Relaxed structures from a DFT study of these cases:
- a Ga vacancy with added H near the interface of Al2SiO5 on GaN(0001)
- a Ga vacancy near the interface of Al2SiO5 on GaN(0001)

They can include metastable forms and reference structures, such as a clean host or a free molecule. Learned potentials proposed many of the starting structures, and made any amorphous part.

A periodic cell (Al30Ga74H5N75O76Si15, charge +4), relaxed in r2SCAN:
275
Lattice="11.4785 0 0 -0.4415 11.47 0 0.5053 -0.5656 23.5528" pbc="T T T"
N 4.99 6.283 0.005
N 3.606 0.927 0.057
N 0.491 1.67 0.11
N 2.716 3.964 0.104
N 8.102 5.545 0.091
N 10.298 7.842 0.082
N 7.256 8.614 0.069
N 1.003 10.131 0.078
N 9.399 10.872 0.111
Ga 8.473 0.707 0.541
Ga 5.403 1.496 0.502
Ga 3.641 7.534 0.534
Ga 7.591 3.741 0.592
Ga 4.532 4.504 0.563
Ga 1.431 5.298 0.632
Ga 9.895 6.009 0.627
Ga 6.726 6.829 0.62
Ga 5.864 9.831 0.584
Ga 2.825 10.557 0.612
Ga 2.269 2.196 0.714
Ga 10.727 3.007 0.71
Ga 0.596 8.328 0.676
Ga 8.96 9.078 0.743
Ga -0.313 11.38 0.75
N 8.489 0.684 2.527
N 5.416 1.448 2.502
N 3.623 7.568 2.542
N 7.616 3.742 2.563
N 4.529 4.483 2.552
N 1.44 5.293 2.604
N 9.845 6.039 2.602
N 6.756 6.815 2.59
N 0.576 8.331 2.623
N 5.865 9.883 2.564
N 2.773 10.62 2.59
N 2.315 2.193 2.651
N 10.713 2.983 2.654
N 8.968 9.099 2.674
N -0.329 11.379 2.679
Ga 4.965 6.288 3.084
Ga 6.73 0.192 3.188
Ga 3.666 0.924 3.212
Ga 8.931 2.464 3.199
Ga 5.848 3.225 3.17
Ga 2.768 4 3.191
Ga 11.161 4.774 3.242
Ga 8.068 5.53 3.189
Ga 1.898 7.061 3.234
Ga 7.178 8.597 3.208
Ga 4.096 9.34 3.175
Ga 0.553 1.698 3.277
Ga 10.294 7.816 3.254
Ga 1.02 10.111 3.256
Ga 9.369 10.895 3.253
N 4.967 6.294 5.042
N 6.733 0.193 5.17
N 3.653 0.925 5.197
N 0.562 1.698 5.24
N 8.94 2.464 5.176
N 5.844 3.241 5.165
N 2.767 4.002 5.191
N 11.156 4.772 5.208
N 8.055 5.533 5.183
N 1.901 7.061 5.213
N 10.295 7.828 5.226
N 7.172 8.59 5.199
N 4.095 9.341 5.178
N 1.007 10.113 5.225
N 9.377 10.887 5.219
Ga 4.537 4.559 5.687
Ga 6.685 6.794 5.683
Ga 3.694 7.538 5.711
Ga 11.593 -0.092 5.843
Ga 8.496 0.689 5.819
Ga 5.407 1.462 5.796
Ga 2.338 2.214 5.814
Ga 10.708 2.981 5.801
Ga 7.618 3.738 5.769
Ga 1.445 5.279 5.806
Ga 9.824 6.044 5.8
Ga 0.588 8.333 5.85
Ga 8.945 9.093 5.812
Ga 5.85 9.881 5.787
Ga 2.774 10.607 5.827
N 4.597 4.853 7.707
N 6.397 6.718 7.704
N 3.91 7.328 7.722
N 11.587 -0.102 7.826
N 8.5 0.686 7.796
N 5.387 1.527 7.777
N 2.366 2.249 7.809
N 10.716 2.989 7.769
N 7.612 3.737 7.753
N 1.434 5.293 7.783
N 9.768 6.049 7.771
N 0.652 8.309 7.84
N 8.913 9.048 7.794
N 5.844 9.901 7.766
N 2.792 10.551 7.823
N 4.968 6.301 8.093
Ga 7.989 5.521 8.334
Ga 6.723 0.226 8.4
Ga 3.653 0.909 8.414
Ga 0.547 1.708 8.405
Ga 8.965 2.47 8.384
Ga 5.84 3.325 8.365
Ga 2.763 4.069 8.412
Ga 11.136 4.771 8.385
Ga 10.301 7.813 8.399
Ga 7.109 8.596 8.385
Ga 4.151 9.288 8.445
Ga 9.358 10.859 8.448
Ga 1.98 7.009 8.456
Ga 1.001 10.121 8.49
H 4.965 6.294 9.142
N 5.79 3.296 10.314
N 8.033 5.559 10.278
N 7.125 8.568 10.318
N 6.705 0.216 10.375
N 3.621 0.905 10.394
N 0.508 1.71 10.373
N 8.965 2.506 10.359
N 2.775 4.034 10.367
N 11.189 4.788 10.352
N 2.018 7.066 10.42
N 10.32 7.813 10.352
N 4.108 9.281 10.386
N 9.31 10.865 10.441
N 0.948 10.159 10.503
Ga 7.595 3.762 10.818
O 4.974 6.282 10.769
Ga 5.364 1.475 10.936
Ga 2.284 2.216 10.894
Ga 9.831 6.044 10.889
Ga 8.465 0.735 10.993
Ga 10.721 3.027 11.011
Ga 1.463 5.307 11.014
Ga 6.807 6.83 10.998
Ga 0.603 8.315 10.983
Ga 8.925 9.038 11.031
Ga 5.849 9.89 10.984
Ga 11.484 -0.037 11.095
Ga 4.489 4.453 11.135
Ga 2.772 10.58 11.075
Ga 3.658 7.65 11.307
H 8.863 8.661 12.512
O 7.443 3.788 12.678
O 9.708 5.623 12.734
O 8.247 1.12 12.849
O 5.357 1.759 12.817
O 2.198 2.136 12.751
O 6.941 6.548 12.835
O 0.932 8.007 12.787
O 5.833 9.79 12.8
O 3.091 10.108 12.798
O 11.012 0.512 12.924
O 11.096 3.233 12.91
O 4.12 4.213 12.925
O 1.298 5.465 12.918
O 3.873 7.244 13.202
Al 6.984 2.232 13.423
Al 8.064 5.263 13.418
Al 11.185 4.914 13.492
Al 0.602 1.853 13.564
Al 3.762 2.035 13.671
Al 2.215 6.687 13.938
Al 9.483 0.412 13.967
Al 5.669 7.106 13.983
O 8.179 10.299 14.03
Si 0.35 8.666 14.17
Si 6.538 9.987 14.205
O 0.942 10.161 14.216
Si 2.587 10.53 14.272
O 10.273 8.418 14.431
O 3.284 0.619 14.506
Si 4.224 4.653 14.489
O 6.782 8.39 14.732
O 5.494 5.574 14.804
Al 8.701 8.867 14.966
O 7.101 2.489 15.074
O 4.011 3.13 15.107
O 8.452 4.991 15.054
O 2.953 5.484 15.147
O 1.119 7.543 15.137
O 0.762 1.817 15.243
O 11.108 5.299 15.236
O 5.938 10.968 15.289
O 9.624 0.907 15.575
O 3.188 9.823 15.594
Si 9.682 4.898 16.036
O 8.808 9.41 16.535
Al 1.092 0.792 16.555
Si 6.649 2.535 16.576
Al 0.082 6.81 16.556
O 10.054 3.445 16.7
O 0.714 10.549 16.749
O 5.281 1.647 16.811
Al 3.573 2.456 16.849
Al 6.17 -0.053 16.961
O 1.897 3.519 16.983
O 9.734 6.223 17.009
Al 2.844 5.107 17.059
O 2.754 0.909 17.204
Al 9.469 1.488 17.181
Al 2.831 10.569 17.165
O 6.763 3.934 17.295
O 1.497 6.211 17.44
O 7.568 1.382 17.455
Al 0.256 3.267 17.502
O 11.243 8.193 17.552
O 4.118 3.949 17.735
O 3.92 6.634 17.689
O 11.371 1.451 17.838
O 6.768 6.842 17.8
O 6.716 10.135 17.937
Si 0.491 9.519 17.982
Si 8.324 9.748 18.004
O 4.391 10.806 18.017
O 2.129 9.149 18.175
Al 8.477 6.74 18.344
O 9.429 -0.194 18.381
Si 5.346 6.919 18.542
Al 2.441 7.401 18.461
Al 5.647 4.125 18.637
O 11.316 4.124 18.95
O 8.596 8.438 18.901
O 9.184 2.497 19.019
Al 5.433 10.023 19.235
O 11.395 10.343 19.211
Al 10.873 0.27 19.283
O 8.826 5.242 19.259
O 4.93 8.312 19.275
Al 7.582 1.727 19.431
Si 9.803 4.011 19.511
O 5.404 5.614 19.572
O 6.247 2.829 19.651
O 7.051 0.148 20.055
O 2.086 6.976 20.051
O 10.727 0.951 20.95
O 10.192 3.693 21.128
O 5.343 10.014 21.087
O 7.828 2.113 21.277
O 1.462 2.571 21.328
O 2.341 4.737 21.319
O 9.384 7.273 21.327
O 8.036 9.852 21.339
O 1.784 -0.366 21.365
O 4.668 2.682 21.428
O 6.358 7.518 21.363
O 2.927 9.019 21.405
Si 6.306 2.98 21.511
O 6.744 4.524 21.512
Al 5.686 5.892 21.526
O 0.279 6.009 21.47
Si 2.432 6.367 21.496
O 4.066 6.682 21.531
O 0.228 8.651 21.471
Si 6.749 10.787 21.503
Al 0.491 4.223 21.584
Al 4.609 8.439 21.574
Al 9.531 2.124 21.702
Al 7.944 8.14 21.717
Al 0.886 1.003 21.805
Al 3.089 3.224 21.801
Si 1.521 9.585 21.848
Si 10.878 7.306 21.866
H 4.048 0.355 22.589
H 8.555 4.989 22.621
H 9.915 10.23 22.644
N 7.197 -0.34 23.273
N 6.367 2.683 23.408
N 2.321 6.521 23.387
N 9.495 1.93 23.538
N 11.694 4.159 23.523
N 4.644 8.745 23.528

A periodic cell (Al30Ga74H5N75O76Si15, charge +4), relaxed in r2SCAN:
275
Lattice="11.4785 0 0 -0.4415 11.47 0 0.5053 -0.5656 23.5528" pbc="T T T"
N 3.608 0.925 0.04
N 4.992 6.281 0.031
N 0.492 1.669 0.095
N 2.719 3.962 0.1
N 8.104 5.546 0.088
N 10.302 7.842 0.069
N 7.261 8.611 0.062
N 1.004 10.131 0.065
N 9.402 10.874 0.096
Ga 8.477 0.707 0.531
Ga 5.405 1.489 0.491
Ga 3.636 7.537 0.517
Ga 7.597 3.737 0.578
Ga 4.533 4.492 0.553
Ga 1.43 5.295 0.62
Ga 9.904 6.009 0.614
Ga 6.736 6.832 0.612
Ga 5.867 9.833 0.568
Ga 2.825 10.558 0.598
Ga 2.268 2.189 0.698
Ga 10.729 3.006 0.697
Ga 0.596 8.332 0.667
Ga 8.968 9.08 0.727
Ga -0.311 11.38 0.738
N 8.492 0.683 2.515
N 5.416 1.442 2.488
N 7.622 3.738 2.546
N 5.869 9.886 2.545
N 2.315 2.187 2.633
N 10.717 2.983 2.64
N 4.531 4.481 2.574
N 1.44 5.293 2.588
N 9.853 6.041 2.585
N 6.757 6.813 2.612
N 3.629 7.567 2.565
N 0.578 8.334 2.611
N 2.772 10.62 2.574
N 8.976 9.101 2.655
N -0.326 11.378 2.665
Ga 4.968 6.285 2.988
Ga 6.736 0.191 3.181
Ga 3.666 0.923 3.204
Ga 8.937 2.46 3.194
Ga 5.865 3.209 3.155
Ga 2.75 3.991 3.175
Ga 11.163 4.771 3.236
Ga 8.087 5.516 3.175
Ga 1.885 7.057 3.224
Ga 10.296 7.817 3.247
Ga 7.187 8.617 3.191
Ga 4.102 9.358 3.163
Ga 9.374 10.897 3.246
Ga 0.553 1.695 3.269
Ga 1.021 10.114 3.251
N 5.867 3.209 5.137
N 6.742 0.186 5.159
N 3.654 0.933 5.185
N 0.558 1.694 5.227
N 8.944 2.463 5.165
N 2.738 3.985 5.162
N 11.167 4.767 5.197
N 8.089 5.514 5.154
N 4.974 6.291 5.187
N 1.874 7.06 5.192
N 10.29 7.829 5.214
N 7.191 8.623 5.168
N 4.099 9.374 5.153
N 1.009 10.114 5.216
N 9.384 10.894 5.206
Ga 4.505 4.414 5.681
Ga 6.826 6.835 5.674
Ga 3.603 7.633 5.718
Ga 11.594 -0.09 5.845
Ga 8.501 0.69 5.82
Ga 5.416 1.438 5.802
Ga 2.323 2.2 5.821
Ga 10.71 2.979 5.803
Ga 7.626 3.732 5.78
Ga 1.445 5.276 5.819
Ga 9.849 6.039 5.805
Ga 8.961 9.11 5.817
Ga 5.855 9.883 5.799
Ga 2.768 10.626 5.834
Ga 0.572 8.341 5.856
H 4.988 6.263 6.217
N 7.609 3.742 7.746
N 4.597 4.832 7.681
N 6.424 6.726 7.671
N 3.914 7.333 7.708
N 11.589 -0.102 7.819
N 8.5 0.688 7.788
N 5.391 1.526 7.769
N 2.367 2.251 7.802
N 10.716 2.991 7.763
N 1.443 5.293 7.78
N 9.77 6.046 7.764
N 0.657 8.305 7.833
N 8.914 9.049 7.787
N 5.846 9.893 7.763
N 2.798 10.547 7.816
N 4.98 6.306 8.164
Ga 7.971 5.538 8.332
Ga 6.723 0.22 8.402
Ga 3.657 0.908 8.414
Ga 0.548 1.711 8.406
Ga 8.961 2.476 8.385
Ga 5.825 3.345 8.366
Ga 2.795 4.082 8.412
Ga 11.143 4.774 8.389
Ga 10.304 7.811 8.4
Ga 7.103 8.566 8.384
Ga 4.153 9.257 8.449
Ga 9.357 10.858 8.448
Ga 2.014 7.011 8.459
Ga 1.004 10.12 8.49
N 5.784 3.295 10.312
N 8.026 5.56 10.272
N 10.318 7.812 10.347
N 7.123 8.558 10.315
N 6.702 0.212 10.37
N 3.62 0.906 10.386
N 0.504 1.71 10.367
N 8.961 2.508 10.355
N 2.774 4.035 10.365
N 11.186 4.791 10.35
N 2.015 7.067 10.419
N 4.104 9.275 10.388
N 9.308 10.866 10.432
N 0.947 10.16 10.496
Ga 7.587 3.766 10.814
Ga 5.363 1.476 10.934
Ga 2.283 2.219 10.887
Ga 9.821 6.045 10.886
Ga 8.461 0.735 10.987
Ga 10.718 3.029 11.008
Ga 1.465 5.31 11.011
O 4.971 6.273 10.964
Ga 6.768 6.813 10.984
Ga 0.603 8.314 10.981
Ga 8.918 9.033 11.025
Ga 5.847 9.881 10.979
Ga 11.482 -0.038 11.089
Ga 4.488 4.47 11.135
Ga 2.775 10.578 11.07
Ga 3.672 7.626 11.301
H 8.891 8.693 12.514
O 2.187 2.122 12.741
O 7.441 3.796 12.676
O 9.715 5.625 12.732
O 8.247 1.125 12.843
O 5.363 1.75 12.814
O 6.985 6.583 12.842
O 0.921 8.023 12.788
O 5.831 9.789 12.796
O 3.093 10.146 12.799
O 11.006 0.51 12.918
O 11.098 3.236 12.907
O 4.093 4.144 12.935
O 1.302 5.478 12.919
O 3.852 7.276 13.238
Al 6.983 2.238 13.416
Al 8.067 5.274 13.413
Al 11.191 4.918 13.487
Al 0.597 1.849 13.558
Al 3.762 2.068 13.655
Al 2.218 6.703 13.944
Al 9.477 0.41 13.958
Al 5.666 7.108 13.956
O 8.169 10.302 14.034
Si 0.349 8.685 14.171
Si 6.528 9.986 14.204
O 0.944 10.18 14.217
Si 2.589 10.563 14.271
O 10.273 8.433 14.445
O 3.287 0.653 14.511
Si 4.216 4.646 14.483
O 6.769 8.394 14.737
O 5.492 5.565 14.765
O 8.451 4.981 15.048
Al 8.689 8.866 14.96
O 7.095 2.482 15.072
O 4.013 3.132 15.126
O 2.95 5.482 15.149
O 1.116 7.558 15.141
O 0.749 1.82 15.239
O 11.108 5.301 15.236
O 5.929 10.969 15.289
O 9.621 0.904 15.567
O 3.182 9.85 15.594
Si 9.68 4.897 16.029
Al 1.081 0.789 16.544
Al 11.555 6.815 16.545
O 8.796 9.392 16.538
Si 6.641 2.534 16.572
O 10.049 3.447 16.704
O 0.689 10.546 16.749
O 5.278 1.643 16.823
Al 3.565 2.45 16.845
Al 6.156 -0.057 16.957
O 1.889 3.515 16.98
Al 2.836 5.101 17.048
O 9.727 6.224 17.004
O 2.74 0.906 17.208
Al 9.465 1.491 17.167
Al 2.822 10.574 17.166
O 6.751 3.933 17.29
O 1.491 6.208 17.433
O 7.569 1.389 17.457
Al 0.251 3.266 17.498
O 11.24 8.183 17.568
O 4.103 3.944 17.745
O 3.917 6.637 17.687
O 11.361 1.45 17.833
O 6.759 6.84 17.803
O 6.706 10.134 17.938
Si 0.48 9.517 17.983
Si 8.315 9.743 18.002
O 4.382 10.804 18.022
O 2.121 9.151 18.172
Al 8.473 6.741 18.333
O 9.421 -0.199 18.376
Al 2.429 7.399 18.445
Si 5.337 6.917 18.541
Al 5.635 4.122 18.63
O 8.582 8.436 18.909
O 9.184 2.5 19.027
O 11.319 4.121 18.953
Al 5.426 10.02 19.231
O 11.39 10.342 19.215
Al 10.867 0.27 19.27
O 8.825 5.246 19.258
O 4.929 8.305 19.293
Al 7.581 1.73 19.42
Si 9.801 4.015 19.506
O 5.397 5.611 19.574
O 6.249 2.836 19.653
O 2.102 6.976 20.042
O 7.056 0.153 20.055
O 10.728 0.951 20.94
O 10.191 3.701 21.128
O 5.347 10.014 21.084
O 7.826 2.116 21.276
O 1.466 2.569 21.318
O 2.347 4.734 21.315
O 9.391 7.265 21.32
O 8.04 9.849 21.336
O 1.793 -0.364 21.355
O 4.67 2.675 21.428
O 6.361 7.512 21.365
O 2.931 9.018 21.399
Si 6.308 2.977 21.501
O 6.738 4.524 21.525
Al 5.683 5.89 21.509
O 0.301 6.015 21.464
Si 2.426 6.364 21.489
O 4.065 6.676 21.545
O 0.231 8.653 21.459
Si 6.754 10.787 21.494
Al 0.494 4.22 21.565
Al 4.612 8.435 21.553
Al 9.532 2.126 21.687
Al 7.95 8.135 21.701
Al 0.886 1.001 21.79
Al 3.091 3.219 21.792
Si 1.525 9.587 21.835
Si 10.886 7.307 21.855
H 4.052 0.353 22.572
H 8.554 4.994 22.619
H 9.916 10.235 22.629
N 7.201 -0.342 23.265
N 6.369 2.679 23.408
N 2.32 6.52 23.387
N 9.499 1.929 23.525
N 11.697 4.158 23.507
N 4.645 8.742 23.521

A periodic cell (Al30Ga74H5N75O76Si15, charge +4), relaxed in r2SCAN:
275
Lattice="11.4785 0 0 -0.4415 11.47 0 0.5053 -0.5656 23.5528" pbc="T T T"
N 3.599 0.93 0.047
N 0.49 1.672 0.098
N 2.711 3.967 0.09
N 8.091 5.549 0.075
N 10.287 7.846 0.068
N 7.244 8.621 0.058
N 0.994 10.136 0.061
N 9.388 10.879 0.101
Ga 8.459 0.709 0.541
Ga 5.395 1.498 0.502
Ga 3.633 7.534 0.533
Ga 7.583 3.747 0.584
Ga 4.528 4.507 0.554
Ga 1.425 5.301 0.62
Ga 9.885 6.012 0.613
Ga 6.718 6.834 0.612
Ga 5.851 9.835 0.582
Ga 2.816 10.562 0.607
Ga 2.266 2.202 0.707
Ga 10.721 3.009 0.701
Ga 0.587 8.332 0.662
Ga 8.949 9.084 0.733
Ga -0.322 11.385 0.74
N 8.473 0.7 2.522
N 5.406 1.463 2.499
N 7.604 3.758 2.549
N 4.523 4.499 2.535
N 3.615 7.583 2.527
N 2.308 2.206 2.641
N 10.703 2.995 2.64
N 1.433 5.307 2.587
N 9.832 6.053 2.581
N 6.744 6.831 2.572
N 0.567 8.346 2.608
N 5.852 9.9 2.554
N 2.766 10.635 2.579
N 8.954 9.116 2.659
N -0.338 11.396 2.666
Ga 4.957 6.303 3.083
Ga 6.716 0.205 3.191
Ga 3.657 0.939 3.213
Ga 8.918 2.484 3.192
Ga 5.838 3.244 3.17
Ga 2.764 4.015 3.18
Ga 11.149 4.79 3.223
Ga 8.052 5.547 3.18
Ga 1.892 7.076 3.223
Ga 10.279 7.83 3.233
Ga 7.162 8.611 3.202
Ga 4.086 9.354 3.176
Ga 1.013 10.131 3.242
Ga 9.358 10.913 3.24
Ga 0.546 1.717 3.269
N 4.955 6.322 5.026
N 6.717 0.219 5.176
N 3.644 0.949 5.201
N 0.556 1.732 5.229
N 8.925 2.498 5.167
N 5.832 3.271 5.158
N 2.763 4.024 5.168
N 11.138 4.798 5.181
N 8.034 5.561 5.162
N 1.893 7.086 5.197
N 10.271 7.853 5.199
N 7.15 8.617 5.183
N 4.086 9.364 5.173
N 1.003 10.15 5.208
N 9.367 10.919 5.201
Ga 4.527 4.598 5.702
Ga 6.663 6.819 5.704
Ga 3.694 7.559 5.73
Ga 11.583 -0.056 5.822
Ga 8.486 0.723 5.803
Ga 5.396 1.5 5.801
Ga 2.333 2.248 5.814
Ga 10.696 3.013 5.788
Ga 7.6 3.774 5.772
Ga 1.431 5.292 5.769
Ga 9.8 6.064 5.778
Ga 0.567 8.365 5.799
Ga 8.92 9.124 5.784
Ga 5.836 9.902 5.799
Ga 2.774 10.627 5.83
N 4.586 4.905 7.696
N 1.418 5.302 7.734
N 9.74 6.072 7.746
N 6.38 6.754 7.702
N 3.902 7.358 7.733
N 11.579 -0.049 7.803
N 8.491 0.736 7.778
N 5.377 1.583 7.79
N 2.368 2.298 7.816
N 10.705 3.031 7.757
N 7.591 3.789 7.759
N 0.615 8.36 7.772
N 8.882 9.097 7.757
N 5.832 9.93 7.794
N 2.803 10.571 7.841
N 4.957 6.324 8.217
Ga 7.939 5.592 8.336
Ga 1.953 7.043 8.305
Ga 10.265 7.849 8.317
Ga 6.715 0.277 8.367
Ga 3.647 0.946 8.408
Ga 0.546 1.762 8.389
Ga 8.949 2.527 8.364
Ga 5.798 3.418 8.364
Ga 2.799 4.143 8.399
Ga 11.126 4.817 8.361
Ga 7.093 8.582 8.371
Ga 0.989 10.163 8.43
Ga 9.346 10.899 8.409
Ga 4.149 9.251 8.469
N 10.272 7.863 10.242
N 8.97 2.581 10.345
N 5.753 3.427 10.328
N 11.19 4.859 10.341
N 7.999 5.637 10.302
N 1.864 7.112 10.254
N 7.152 8.612 10.333
N 6.726 0.332 10.364
N 3.615 0.967 10.415
N 0.517 1.784 10.364
N 2.8 4.138 10.374
N 4.154 9.377 10.445
N 9.317 10.929 10.4
H 2.824 7.357 10.492
N 0.943 10.23 10.458
Ga 7.579 3.828 10.796
Ga 5.359 1.593 10.904
Ga 2.293 2.317 10.884
Ga 9.82 6.116 10.861
Ga 0.523 8.399 10.87
Ga 5.945 10.005 10.862
Ga 8.501 0.814 10.961
Ga 10.726 3.101 10.991
Ga 1.465 5.377 10.993
Ga 8.954 9.088 10.99
Ga 2.756 10.621 10.994
Ga 11.483 0.033 11.057
Ga 6.748 6.881 11.071
Ga 4.488 4.676 11.178
O 4.91 6.544 11.217
Ga 4.182 8.358 12.135
H 9.034 8.778 12.489
O 0.502 7.962 12.619
O 2.196 2.19 12.742
O 7.496 3.773 12.665
O 9.777 5.656 12.712
O 2.977 9.73 12.747
O 8.251 1.092 12.836
O 5.377 1.752 12.799
O 5.749 9.556 12.778
O 11.006 0.53 12.909
O 11.139 3.291 12.897
O 1.415 5.531 12.937
O 4.15 4.225 12.966
O 7.038 6.535 12.953
Al 7.005 2.231 13.398
Al 8.169 5.228 13.393
Al 0.598 1.879 13.538
Al 11.263 4.977 13.465
Al 3.755 1.931 13.614
O 4.03 7.283 13.68
Al 9.471 0.371 13.948
O 8.114 10.238 14.007
Al 2.384 6.524 14.13
Si 0.242 8.524 14.083
O 3.281 0.401 14.197
Al 5.818 6.898 14.222
Si 6.493 9.873 14.214
O 0.871 10.013 14.168
Si 2.497 10.331 14.235
Si 4.296 4.484 14.55
O 10.226 8.248 14.597
O 6.8 8.33 14.836
O 5.592 5.336 14.939
O 8.511 4.888 15.026
O 1.145 7.464 15.024
Al 8.681 8.843 15.024
O 7.095 2.418 15.062
O 4.004 2.95 15.094
O 0.823 1.779 15.206
O 11.149 5.273 15.233
O 5.856 10.879 15.25
O 3.033 5.307 15.256
O 9.653 0.859 15.559
O 3.141 9.728 15.571
Si 9.723 4.836 16.025
Al 1.087 0.76 16.531
Al 11.552 6.768 16.499
O 8.824 9.514 16.536
Si 6.681 2.487 16.573
O 10.108 3.393 16.701
O 0.705 10.517 16.718
O 5.314 1.596 16.832
Al 6.163 -0.104 16.938
Al 3.603 2.394 16.869
O 9.733 6.165 16.995
O 2.783 0.838 17.102
O 1.922 3.444 17.071
Al 2.862 5.037 17.126
Al 2.819 10.504 17.134
Al 9.49 1.45 17.171
O 6.812 3.885 17.29
O 7.604 1.338 17.434
O 1.501 6.175 17.394
O 11.244 8.15 17.493
Al 0.272 3.226 17.562
O 4.168 3.894 17.724
O 3.913 6.586 17.703
O 11.39 1.406 17.841
O 6.761 6.806 17.762
Si 0.472 9.478 17.942
O 6.71 10.115 17.927
Si 8.323 9.751 18.017
O 4.377 10.747 17.978
O 2.111 9.108 18.148
Al 8.475 6.702 18.323
O 9.413 -0.197 18.429
Al 2.422 7.365 18.442
Si 5.35 6.892 18.535
Al 5.695 4.1 18.629
O 8.595 8.407 18.857
O 9.188 2.482 19.014
O 11.314 4.11 18.981
O 4.942 8.292 19.245
Al 5.422 10.007 19.229
O 11.374 10.288 19.177
Al 10.882 0.232 19.3
O 8.814 5.22 19.259
Al 7.594 1.691 19.424
Si 9.79 3.992 19.523
O 6.264 2.799 19.642
O 5.426 5.588 19.558
O 7.008 0.125 20.033
O 2.066 6.95 20.031
O 10.731 0.933 20.951
O 10.173 3.676 21.137
O 5.32 9.996 21.078
O 1.773 -0.376 21.333
O 7.825 2.069 21.271
O 1.461 2.565 21.309
O 2.328 4.734 21.309
O 9.37 7.281 21.311
O 8.013 9.848 21.309
O 4.662 2.681 21.405
O 6.35 7.508 21.351
O 2.91 8.992 21.388
Si 6.305 2.961 21.504
O 6.746 4.505 21.497
Al 5.687 5.878 21.526
O 0.248 6 21.453
Si 2.43 6.364 21.485
O 4.063 6.668 21.5
O 0.217 8.646 21.456
Si 6.724 10.78 21.494
Al 0.479 4.22 21.574
Al 4.598 8.425 21.581
Al 9.526 2.102 21.706
Al 7.929 8.139 21.715
Al 0.893 1 21.8
Al 3.085 3.224 21.79
Si 1.511 9.578 21.833
Si 10.863 7.303 21.854
H 4.046 0.361 22.578
H 8.543 4.989 22.606
H 9.904 10.241 22.633
N 7.183 -0.342 23.26
N 6.361 2.679 23.394
N 2.314 6.525 23.368
N 9.487 1.928 23.538
N 11.688 4.16 23.51
N 5.488 5.719 23.539
N 4.632 8.744 23.519
